PBEsol gives the band of the bend of OH bonded to Hf and Si (mixed with the Si-O stretch of OH bonded to Si; bend of OH bonded to Si; 2 modes per cell) at the reacting site before the step Hf-O-H* + Zr(NMe2)4 → Hf-O-Zr(NMe2)3* + HNMe2 (earlier: HfCl4 binds at O-H and loses Cl as HCl, then H2O replaces the grafted group's Cl with OH, releasing HCl (three times)) on α-cristobalite SiO2(101) with 4.9 single silanols per nm² (1.6 nm² cell) (remark: such values missed their lab check in r2SCAN+rVV10) a harmonic freq. (intensity-weighted avg.) of 973 cm^-1.